DFT results

At the HSE06 with independent particles level, Li3LuAt6 (space group C2) shows a Abbe number on HSE06's bands of 16.1, an electronic permittivity by independent particles on HSE06's bands of 4.78 and an absorption coefficient at 193 nm on HSE06's bands of 105.41 per μm.
According to HSE06 with independent particles, MnGa2S4 (space group I-4) has a Abbe number on HSE06's bands of 18.3, an electronic permittivity by independent particles on HSE06's bands of 4.99 and an absorption coefficient at 193 nm on HSE06's bands of 85.28 per μm.
At the HSE06 with independent particles level, Ag2MgF8 (space group P4/mcc) shows a Abbe number on HSE06's bands of 14.2, an electronic permittivity by independent particles on HSE06's bands of 3.02 and an absorption coefficient at 193 nm on HSE06's bands of 76.46 per μm.
According to HSE06 with independent particles, PbTi3O7 (space group P21/m) has a Abbe number on HSE06's bands of 22.1, an electronic permittivity by independent particles on HSE06's bands of 4.65 and an absorption coefficient at 193 nm on HSE06's bands of 90.77 per μm.